Computed values

gaseous CH2CCHNCH2, 10 Pa in 100 Pa of N2; unimolecular rate theory on CCSD(T)//PBE0-D3(BJ) (remark: the same calculation in ωB97M-V missed its lab check on main-group rates; faster routes may be missing); log10 of the upper limit to the total single-step unimolecular decomposition rate in s⁻¹ at 100 °C -18.3; log10 of the upper limit to the total single-step unimolecular decomposition rate in s⁻¹ at 200 °C -10.7; log10 of the upper limit to the total single-step unimolecular decomposition rate in s⁻¹ at 300 °C -6.0; log10 of the upper limit to the total single-step unimolecular decomposition rate in s⁻¹ at 400 °C -2.8; temperature where the upper bound to the summed rate of one-step unimolecular decomposition pathways equals 0.01 s⁻¹ 435 °C
gaseous CH3C(CH2)CH3, 10 Pa in 100 Pa of N2; unimolecular rate theory on PBE0-D3(BJ) (remark: the same calculation in ωB97M-V missed its lab check on main-group rates; faster routes may be missing); log10 of the upper limit to the total single-step unimolecular decomposition rate in s⁻¹ at 100 °C -32.6; log10 of the upper limit to the total single-step unimolecular decomposition rate in s⁻¹ at 200 °C -22.1; log10 of the upper limit to the total single-step unimolecular decomposition rate in s⁻¹ at 300 °C -15.3; log10 of the upper limit to the total single-step unimolecular decomposition rate in s⁻¹ at 400 °C -10.4
gaseous RhH(PF3)4, 10 Pa in 100 Pa of N2; unimolecular rate theory on PBE0-D3(BJ) (remark: the same calculation in ωB97M-V missed its lab check on main-group rates); log10 of the upper limit to the total single-step unimolecular decomposition rate in s⁻¹ at 100 °C 1.1; log10 of the upper limit to the total single-step unimolecular decomposition rate in s⁻¹ at 200 °C 5.0; temperature where the upper bound to the summed rate of one-step unimolecular decomposition pathways equals 0.01 s⁻¹ 50 °C
gaseous BH2N(C(CH3)(NCH(CH3)2))(CH(CH3)2), 10 Pa in 100 Pa of N2; unimolecular rate theory on ωB97M-V//PBE0-D3(BJ) (remark: this method missed its lab check on main-group rates; faster routes may be missing); log10 of the upper limit to the total single-step unimolecular decomposition rate in s⁻¹ at 300 °C -2.7; log10 of the upper limit to the total single-step unimolecular decomposition rate in s⁻¹ at 400 °C 0.5